Computed values

CH2CCHCCH(ads) → CHCCHCCH(ads) + H(ads) on the Mo(321) surface was studied in optB88-vdW//rev-vdW-DF2 (remark: not checked against measurements), where its ΔEr (each adsorbed species calculated separately) equals -0.40 eV. the reaction Si(CH3)(OC(CH3)(CHC(CH3)(O)))* → acac* + SiCH3* on Ru(0001) (acac: acetylacetonate) was studied in RPBE//rev-vdW-DF2 (remark: not checked against measurements), where its ΔEr (each adsorbed species calculated separately) equals -0.18 eV.